| Compound | Symmetry | System | Method | Remark | Result |
|---|---|---|---|---|---|
| aluminum acetylacetonate species Al(acac)(CH3)2 on Rh(211) | - | acac: acetylacetonate | rev-vdW-DF2 | some starts fell apart, so it may be short-lived | adsorption-induced change in zero-point energy -0.07 eV; Bader charge on the adsorbate (net) 0.42 e; Δφ on adsorption at 1.78 nm² per adsorbate -0.67 eV; wavenumber of the stiffest harmonic adsorbate mode 3058 cm^-1 |
| NiAl | Pm-3m | Ga on Ni's site | LAK + defect scattering theory | not checked against measurements | Δρ0/c in the dilute limit 2.70 μΩ cm per at.% |
| acid–base equilibrium C5H8NO4⁻ ⇌ H⁺ + C5H7NO4²⁻ in aqueous medium | - | ligand, in any protonation state: L-glutamate | PBE0-D3(BJ)/SMD//B3LYP-D4 with 12 explicit outer waters | the method's mean absolute error on like measurements is 1.6 log units | acid ionization constant (pK_a) at 25 °C 9.4 |
| bare Cu(111) | - | reaction [C4H10O3P]* + MoCl5 → Cl* + [C4H10O3P]MoCl4* at a full inhibitor layer of butylphosphonic acid (bound by BuPO3H2 → PC4H10O3* + ½ H2; 5.4 per nm²), less one molecule per cell,, 1.48 nm² cell, gas at 10 Pa | transition-state theory on r2SCAN+rVV10 | not checked against measurements; each molecule is taken to wait as the bound ion; from a constrained structure, not a true saddle; the adsorbed precursor is ionized, so this holds only at about one per cell; the reference layer relaxed to a lower form; the top may be a constrained point on the way into the layer; with estimated vibrations | log10 of the frequency factor for reaction of the adsorbed molecule in s⁻¹ at 400 °C 12.7; log10(k/s⁻¹) from the adsorbed state at 400 °C 3.5 |
| α-quartz SiO2 | P3221 | vacancy of Si, net spin 0 μB at charge 0 and 1 μB at charge -1, in a metastable form at charge -1 | HSE06 | a lower electronic state was found; one charge is never the lowest (negative U); one vibration describes it poorly; from an extrapolated curve; such barriers missed their lab check, and real ones can be far lower | classical electron capture barrier at charge 0 from the configuration coordinate diagram 0.08 eV; Marcus barrier for electron capture in charge state 0 0.02 eV; Eb (Marcus), hole capture, q = -1 0.01 eV |
| Hf4CuSi4 | C2/m | r2SCAN structure, axes b < c < a | r2SCAN + Boltzmann transport with a constant mean free path | not checked against measurements | three-axis average of the transverse orbital MR at a field-mean free path product of 100 T nm 1.5 %; three-axis average of the transverse orbital MR at a field-mean free path product of 1000 T nm 45 %; longitudinal orbital magnetoresistance Δρ/ρ at Bℓ = 100 T nm, averaged over three axes 0.94 %; longitudinal orbital magnetoresistance Δρ/ρ at Bℓ = 1000 T nm, averaged over three axes 25 % |
| suspended 4-cation-layer-thick TiO2 membrane cut parallel to the (101) plane of anatase (I41/amd) | - | 2×1 supercell, 4 H2O adsorbed on each surface per 39 Å² cell | one-shot HSE06 on r2SCAN+rVV10 orbitals and geometries | not checked against measurements; some molecules are loosely bound and turn easily; sensitive to the arrangement of H; one-shot gaps come out too wide in this compound; the k-mesh can miss a band edge | bulk-referenced electron affinity (average of the two surfaces) 4.25 eV |
| amorphous SiBCN network in which 8% of the atoms are hydrogen (simulation cell Si28B24N54C8H10) | - | reaction Si-N + NH3 → Si-NH2 + H-N of one molecule with one Si-N bond, at one 1.84 Å bond selected for low transition-state and product energies, attacked Si coordinated by 4 N, leaving N by 3 Si, Si–N–Si angles of 108° and 129° to the breaking bond | PBE0-D3(BJ) on r2SCAN+rVV10 geometries | not checked against measurements; the glass is a bond-switching model; this glass's gap and easiest reactions may be those of defects | pre-reaction complex (PRC) formation energy from the free gas molecule and the empty glass host -1.38 eV |
| the gas-phase dissociative ionization e⁻ + Ga(O2CH) → Ga⁺ + O2CH + 2 e⁻ | - | - | r2SCAN-D4//ωB97X-D3(BJ) | not checked against measurements | thermochemical threshold at 0 K 10.70 eV |
| MoSi2 | I4/mmm | Zn on Mo's site, rich limits set by the pure elements or spontaneous vacancies, ignoring other compounds | PBEsol on r2SCAN geometries | not checked against measurements; may not be converged with the cell's size | solution energy of Zn under Mo-rich conditions, relative to bulk Zn 3.85 eV; solution energy of Zn under Si-rich conditions, relative to bulk Zn 2.05 eV |
| XeF2 adsorbed on H-terminated 4H-SiC(0001), with one H on each top Si atom | - | intact molecule, surface coverage 1.02 nm^-2 | ωB97M-V//r2SCAN+rVV10 | not checked against measurements; at best metastable, as a reacted form is lower in r2SCAN+rVV10 | electronic adsorption energy ΔE_ads, exothermic negative -0.23 eV |
| gaseous iPrNH2⁺ | - | doublet, cation of: isopropylamine | ωB97X-D3(BJ) | - | q_Hirshfeld per CH3 group 0.15 e; q_Hirshfeld(CH group) 0.18 e; q_Hirshfeld(NH2 group) 0.53 e; minimum Hirshfeld spin population of an individual CH3 moiety 0.03; highest Hirshfeld spin population on one CH3 group 0.04; CH group Hirshfeld spin population 0.20 |